Task: estimate the PET-OMAD-S (machine-learned potential) result for L21 CuAuZn2 (remark: doubtful: the cell and its end members may not have kept one structure).
Answer: alloy formation enthalpy from the Pm-3m parent compounds CuZn and AuZn 5.233 meV/atom